Calculated properties

crystal, space group, system, functional, remark, result
the reaction Al(N(CH3)2)2* + TaBr5* → Al(N(CH3)2)2Br* + TaBr4* on Al-terminated Al3Ta(110), -, -, optB88-vdW//rev-vdW-DF2, this method puts whole depositions too far uphill, ΔrE for separately adsorbed species -1.78 eV
"Sc-doped, O-deficient Pca2_1 Hf0.5Zr0.5O2 with Sc on 6.25% of cation sites and O vacancies on 1.56% (charge-compensating) plus 3.12% (uncompensated) of the O sites", -, "unstressed, a single quasi-random Hf15Zr15Sc2O61 supercell, uniform P reversal in which polar and spacer layers trade places", r2SCAN, the same calculation in r2SCAN+rVV10 missed its lab check; real films switch at far lower fields, "ideal coercive field from the steepest point of the switching energy profile, forward 11.1 MV/cm; backward intrinsic coercive field (maximum-slope estimate from the switching path) 6.0 MV/cm"
clean Si(100)-p(2×2) surface with asymmetric dimers, -, "Si atom (in H8NSi3; bonded to 3 H and N; Si-N 1.70 Å) of reacted trisilylamine (split into H8NSi3 (on Si) and H (on Si)), adsorbed at a surface density of 0.85 × 10¹⁴ per cm²", PBEsol ΔSCF on r2SCAN+rVV10 geometries, not checked against measurements; other products may be lower, Si 2p3/2 CLS (reference: Si bonded to 3 H and N in SiH3(NSi2H6) gas) -0.69 eV
"NF3 on H-precovered Ru(0001) at one monolayer, H in fcc hollows", -, "coverage 0.99 × 10¹⁴ cm⁻², molecular state", r2SCAN+rVV10 in VASP, not checked against measurements, E_ads (negative for stable adsorption) -0.21 eV
SiFI2 on the Si-terminated (10-12) surface of TaSi2, -, -, rev-vdW-DF2, "some starts fell apart, so it may be short-lived", Bader charge on the adsorbate (net) -0.43 e; change in work function due to adsorption of one adsorbate per 1.53 nm² 0.11 eV; highest adsorbate normal-mode frequency (harmonic approximation) 798 cm-1
isolated Cu atom dissolved in a-SiO2 (OH:Si = 1:6), -, "lowest-energy site per supercell, averaged over supercells", r2SCAN+rVV10 on r2SCAN geometries, not checked against measurements; the glass is a bond-switching model, charge-state transition level (+1/+2) referenced to the VBM 0.53 eV; charge-state transition level (−1/+1) referenced to the VBM 3.99 eV
4H-SiC, P63mc, "Co on Si's site, on the hexagonal site of Si, net spin 0 μB at charge +1 and 1 μB at charge 0", r2SCAN, such values missed their lab check, "reorganisation energy λ for q = +1, starting at the q = 0 equilibrium geometry 0.30 eV; Huang-Rhys parameter for charge state +1, from the relaxed geometry of charge state 0 4.5; energy of the effective phonon mode at charge +1, 1D configuration coordinate for the +1/0 transition 57 meV; reorganisation energy λ for q = 0, starting at the q = +1 equilibrium geometry 0.32 eV; Huang-Rhys parameter for charge state 0, from the relaxed geometry of charge state +1 4.6; energy of the effective phonon mode at charge 0, 1D configuration coordinate for the +1/0 transition 60 meV"
ordered Hf0.5Zr0.5O2, "Pc, #7", "substitutional W on the Hf site (W_Hf), total magnetization (μB): 0 for q = +2, 1 for q = +1", DD-r2SCAN, the host also self-traps holes; such values missed their lab check, "photon energy of vertical emission on hole capture at charge +1, if radiative 2.34 eV; vertical absorption energy for exciting a valence band electron to the defect at charge +2 4.33 eV"
underdense amorphous InGaZnO4 of density 4.75 g/cm³, -, "O atom (neighbours Zn at 1.88 Å (which has 3 O), Zn at 1.92 Å (4 O), In at 2.08 Å (6 O); 2.48 Å from the defect) with the most spin in its sphere at interstitial H (charge 0; as H on metal; nearest metals Zn at 1.6 Å, In at 2.1 Å, Zn at 3.2 Å, In at 3.5 Å and Ga at 3.6 Å)", HSE06 on r2SCAN geometries, a learned potential made the glass; the structure isn't a minimum in HSE06; this form is never the stable one in HSE06, isotropic hyperfine interaction constant of the ¹⁷O nucleus -33.0 MHz; principal value of A(¹⁷O) with the smallest magnitude 2.0 MHz; ¹⁷O hyperfine tensor eigenvalue of second-largest magnitude 3.0 MHz; principal value of A(¹⁷O) with the largest magnitude -104 MHz
gas-phase dissociative ionization e⁻ + HfCl2(OMe) → HfCl2 + OCH3⁺ (rearranged) + 2 e⁻, -, -, CCSD(T)//ωB97X-D3(BJ), not checked against measurements; spin-contaminated, reaction threshold energy from thermochemistry at 0 K 12.42 eV
amorphous SiO2 with 2.1 OSiMe3 and 2.1 OH per nm², -, "recoil ejection of H from the surface, kick along the outward normal to the H atom, which has 1 H-C bond to the surface and is outermost, 1.45 nm² cell at 0 K", r2SCAN molecular dynamics, not checked against measurements; a learned potential made the glass, recoil ejection threshold 4.83 eV; threshold recoil energy as a multiple of the removal energy without relaxation 1.01
the gas-phase reaction MoHCl3(PMe3)2 → MoCl2(PMe3)2 + HCl, -, -, ωB97M-V//PBE0-D3(BJ), not checked against measurements; a ground state's spin is unsure, "298 K reaction enthalpy 144.2 kJ mol⁻¹; reaction Gibbs energy, ΔrG, at T = 298 K and p = 1 bar 94 kJ mol⁻¹; reaction Gibbs energy, ΔrG, at T = 500 K and p = 1 bar 61 kJ mol⁻¹; reaction Gibbs energy, ΔrG, at T = 700 K and p = 1 bar 30 kJ mol⁻¹"